Computed values

- PtTaTe5 [Cmcm]: r²SCAN+D3(BJ) density of states within about 0.4 eV of the Fermi level 0.250 states/eV per atom
- PtNi5GeSi5 [Pm]: SG4 density of states within about 0.4 eV of the Fermi level 0.288 states/eV per atom
- La8As5P [I-4]: optB88-vdW density of states within about 0.4 eV of the Fermi level 0.821 states/eV per atom
- AlNiPdHf [P63mc], nickel-site copper, 1/8 substitution: PBEsol density of states within about 0.4 eV of the Fermi level 0.533 states/eV per atom
- TiMoC [R3m], S substituting for C (site 2 of 2), 1 in 8: HSE06 density of states within about 0.4 eV of the Fermi level 0.471 states/eV per atom
- Zn5MnZr2Hf4 [Cm]: r2SCAN density of states within about 0.4 eV of the Fermi level 0.459 states/eV per atom, energy of mixing from Zr6MnZn5 and Hf6MnZn5 in the Immm structure 1.850 meV/atom
- pyrochlore Ir2La2O7, oxygen-site chlorine (next to 4 La), 1/28 substitution: r²SCAN+SOC density of states within about 0.4 eV of the Fermi level 0.365 states/eV per atom
- WMoRu6 [P-3m1]: HSE06 density of states within about 0.4 eV of the Fermi level 0.803 states/eV per atom
- CuRh2Sc3 [P2/m]: LDA density of states within about 0.4 eV of the Fermi level 0.612 states/eV per atom
- Mo9Ti2Hf [Immm]: PBEsol density of states within about 0.4 eV of the Fermi level 0.688 states/eV per atom, shear modulus (Hill average) 90.20 GPa, Young's modulus (Hill average) 239.2 GPa, highest zone-centre vibration of the computed cell 288.9 cm⁻¹, energy of mixing from TiMo3 and HfMo3 in the Immm structure 4.876 meV/atom, Poisson's ratio (Hill average) 0.326
- Cu2Au7 [P-31m]: r2SCAN density of states within about 0.4 eV of the Fermi level 0.255 states/eV per atom
- Ba3LaTi4O12 [P4/mmm]: OFR2 density of states within about 0.4 eV of the Fermi level 0.199 states/eV per atom
- TiHfSSe3 [P3m1], selenium-site antimony (site 6 of 6), 1/18 substitution: r²SCAN+D3(BJ) density of states within about 0.4 eV of the Fermi level 0.334 states/eV per atom
- PdSr2Ba [Cmcm]: LDA density of states within about 0.4 eV of the Fermi level 0.640 states/eV per atom
- GeBiGaTe4 [C2/m]: LDA density of states within about 0.4 eV of the Fermi level 0.355 states/eV per atom
- Nb2SSe3 [P-6m2], neutral selenium vacancy defect (site 1 of 3), cell size N_atoms = 36: rVV10 density of states within about 0.4 eV of the Fermi level 0.742 states/eV per atom
- IrPtNi4Al6 [P1], Ge substituting for Al (site 4 of 6), 1 in 18: HSE06 density of states within about 0.4 eV of the Fermi level 0.244 states/eV per atom
- MoVAs4 [Cm], arsenic-site phosphorus (next to 3 As, 2 Mo and 1 V), 1/24 substitution: LDA density of states within about 0.4 eV of the Fermi level 0.459 states/eV per atom
- Au3PdLu [Cm]: r2SCAN density of states within about 0.4 eV of the Fermi level 0.345 states/eV per atom, energy of mixing from LuPd4 and LuAu4 in the I4/m structure -33.53 meV/atom
- Zn11Ca [I41/amd]: AM05 density of states within about 0.4 eV of the Fermi level 0.197 states/eV per atom
- Zr2Rh3Ni3 [Pmmm]: BEEF-vdW density of states within about 0.4 eV of the Fermi level 0.873 states/eV per atom, spin polarisation near the Fermi level -13.97 %, largest spin moment on one atom 0.304 μB
- L12 zirconium trialuminide, zirconium-site tantalum, 1/8 substitution: PBEsol density of states within about 0.4 eV of the Fermi level 0.451 states/eV per atom
- Sc8CAs3S3 [R-3m], Si substituting for As, 1 in 6: r²SCAN+D3(BJ)-ATM density of states within about 0.4 eV of the Fermi level 0.499 states/eV per atom
- Al5Pt11 [P2/m], platinum-site iridium (site 1 of 7), 1/22 substitution: vdW-DF2 density of states within about 0.4 eV of the Fermi level 0.383 states/eV per atom
- GaNi2Si [P4/mmm]: SOGGA density of states within about 0.4 eV of the Fermi level 0.266 states/eV per atom
- TiCu5In2 [P4/mmm], neutral Cu vacancy (8-fold site), 32-atom cell: HSE06 density of states within about 0.4 eV of the Fermi level 0.313 states/eV per atom
- Cr3Si-type PtV3, platinum-site tin, 1/8 substitution: HSE06 density of states within about 0.4 eV of the Fermi level 0.667 states/eV per atom
- A15 PtNb3 [Pm-3n], platinum-site scandium, 1/8 substitution: MS-PBEl density of states within about 0.4 eV of the Fermi level 0.992 states/eV per atom
- rock-salt scandium monophosphide: r2SCAN density of states within about 0.4 eV of the Fermi level 0.107 states/eV per atom
- diindium sulfide (In2S) [R-3m]: LDA density of states within about 0.4 eV of the Fermi level 0.334 states/eV per atom
- Ir6NbTi5 [Immm], neutral iridium vacancy defect (next to 5 Ir, 2 Nb and 6 Ti), cell size N_atoms = 24: PBEsol density of states within about 0.4 eV of the Fermi level 0.705 states/eV per atom
- AgPtF6 [R-3], neutral fluorine vacancy defect, cell size N_atoms = 32: PBEsol density of states within about 0.4 eV of the Fermi level 0.709 states/eV per atom